Task: estimate the r2SCAN result for Y2Co2H9 [C2/m].
Answer: magnetic moment 0.00 μB/atom

Q: What does r2SCAN give for NaAl(CO3)2 [R3]?
A: The magnetic moment is 0.00 μB/atom.

Q: What does r2SCAN give for Eu3Ir4Ge4 [I-43m]?
A: The magnetic moment is 0.00 μB/atom.

Task: estimate the r2SCAN result for SrB2C2 [I4/mcm].
Answer: magnetic moment 0.00 μB/atom

Q: What does r2SCAN give for Ce3Ta2N6 [I4/mmm] (remark: the magnetic order is undecided)?
A: The magnetic moment is 0.28 μB/atom.

Q: What does r2SCAN give for Cd2AuScTe4 [R-3m]?
A: The magnetic moment is 0.00 μB/atom.

Task: estimate the PBE result for AlSnO2N [Cc].
Answer: magnetic moment 0.00 μB/atom

Q: What does r2SCAN give for Cs3RbTe2 [Pmc2_1]?
A: The magnetic moment is 0.00 μB/atom.

Task: estimate the r2SCAN result for BaCaMg4Sb4 [P-3m1].
Answer: magnetic moment 0.00 μB/atom

Task: estimate the PBE result for CeCu3Al6 [P-6m2].
Answer: magnetic moment 0.07 μB/atom

Task: estimate the r2SCAN result for TaWB6 [P6_3/mmc].
Answer: magnetic moment 0.00 μB/atom

Task: estimate the r²SCAN+U result for NaSrVO4 [P3].
Answer: magnetic moment 0.00 μB/atom

Q: What does r2SCAN give for plutonium tetrafluoride (PuF4) [Fmm2]?
A: The magnetic moment is 0.80 μB/atom.

Q: What does r2SCAN give for MnNi2GaH [P4/mmm]?
A: The magnetic moment is 0.00 μB/atom.

Task: estimate the PBEsol result for KAgCdTe2 [I-4m2].
Answer: magnetic moment 0.00 μB/atom

Task: estimate the r²SCAN+U result for PbCrO3 [Pnma].
Answer: magnetic moment 0.43 μB/atom

Q: What does r2SCAN give for Ru2ZrSb [I4/mmm]?
A: The magnetic moment is 0.25 μB/atom.

Q: What does r2SCAN give for Mg5Ag [Amm2]?
A: The magnetic moment is 0.00 μB/atom.

Task: estimate the r2SCAN result for KSr2NCl2 [P-3m1].
Answer: magnetic moment 0.00 μB/atom

Task: estimate the r2SCAN result for Fe2WGa [Fm-3m].
Answer: magnetic moment 0.00 μB/atom

Task: estimate the r2SCAN result for Ag2CuF6 [P2_1/c].
Answer: magnetic moment 0.00 μB/atom

Task: estimate the r2SCAN result for Rb2NaIrBr6 [P-3m1].
Answer: magnetic moment 0.00 μB/atom

Task: estimate the r2SCAN result for Li3BeCd2P3 [Cc].
Answer: magnetic moment 0.00 μB/atom

Task: estimate the r2SCAN result for La2SbAs [I41/amd].
Answer: magnetic moment 0.00 μB/atom